At the PBE level, FePb2TaO6 (Fm-3m) (remark: doubtful) shows an orientationally averaged effective hole mass (harmonic average) of 0.695 mₑ. At the optB88-vdW level, I-AuBr (I41/amd) (+3% biaxial strain in the (001) plane) shows an orientationally averaged effective hole mass (harmonic average) of 0.529 mₑ, a ΔE vs. the undeformed cell of 3.483 meV atom⁻¹ and a half-trace of the in-plane stress tensor (compression negative) of 0.617 GPa. According to r2SCAN+D3(BJ), orthorhombic SiSe2 (Ibam) (+1.5% biaxial strain in the (001) plane, other dimensions held) has an orientationally averaged effective hole mass (harmonic average) of 1.402 mₑ, a ΔE vs. the undeformed cell of 0.783 meV atom⁻¹ and a half-trace of the in-plane stress tensor (compression negative) of 0.337 GPa. At the PBE+D3 level, CaCdMg$_{2}$Se$_{4}$ (Cm, monoclinic) (remark: doubtful) shows an orientationally averaged effective hole mass (harmonic average) of 1.505 mₑ. At the PBE level, SbNi2AlO6 (R3) (+1% biaxial strain in the (0001) plane) (remark: doubtful) shows an orientationally averaged effective hole mass (harmonic average) of 5.974 mₑ. At the PBE level, ordered Y$_{3}$Sc$_{0.5}$Ga$_{0.5}$N$_{4}$ (C2/m, monoclinic) (+1% axial strain along [001] at fixed cross-section) shows an orientationally averaged effective hole mass (harmonic average) of 0.404 mₑ, a ΔE vs. the undeformed cell of 1.144 meV atom⁻¹ and an applied uniaxial stress (σ > 0 for tension) of 2.812 GPa. According to PBE+D3(BJ), SnGeSi6O16 (C2) (+2% biaxial strain in the (010) plane, other dimensions held) has an orientationally averaged effective hole mass (harmonic average) of 2.871 mₑ. At the PBE+D3(BJ) level, cubic BaCl$_{2}$ (+1.5% axial strain along [001] at fixed cross-section) shows an orientationally averaged effective hole mass (harmonic average) of 1.181 mₑ, a ΔE vs. the undeformed cell of 1.244 meV atom⁻¹ and an applied uniaxial stress (σ > 0 for tension) of 0.813 GPa. At the GLLB-SC level, HfZr2SiO8 (I-4) (at 20 GPa) (remark: doubtful) shows an orientationally averaged effective hole mass (harmonic average) of 2.419 mₑ. At the PBEsol level, In$_{3}$P$_{2}$As (Pmm2, orthorhombic) (under biaxial strain of -2% in the (001) plane) (remark: doubtful: the gap is so narrow that the bands may be inverted) shows an orientationally averaged effective hole mass (harmonic average) of 0.053 mₑ. According to PBEsol, Pb2BiTaO6 (Amm2) (-1% biaxial strain in the (001) plane) has an orientationally averaged effective hole mass (harmonic average) of 0.653 mₑ, a ΔE vs. the undeformed cell of 1.390 meV atom⁻¹ and a half-trace of the in-plane stress tensor (compression negative) of -1.304 GPa. According to LDA+U, Sn$_{2}$TiGeO$_{8}$ (Cmm2, orthorhombic) has an orientationally averaged effective hole mass (harmonic average) of 1.542 mₑ. According to PBEsol, α-cristobalite GeO$_{2}$ (P4$_{1}$2$_{1}$2, tetragonal) has an orientationally averaged effective hole mass (harmonic average) of 2.706 mₑ and a highest Gamma-point phonon wavenumber of the calculated cell of 907.7 1/cm. According to PBEsol, BaPbTiO4 (I4mm) has an orientationally averaged effective hole mass (harmonic average) of 0.741 mₑ. According to PBEsol, GeSi$_{2}$N$_{4}$ (Cc, monoclinic) (under biaxial strain of -2.25% in the (001) plane) (remark: doubtful) has an orientationally averaged effective hole mass (harmonic average) of 1.264 mₑ. At the PBE+U level, SnTi$_{2}$Ba$_{3}$O$_{9}$ (Cmmm, orthorhombic) ([010]–[100] shear strain: +2.25%) (remark: doubtful) shows an orientationally averaged effective hole mass (harmonic average) of 1.171 mₑ.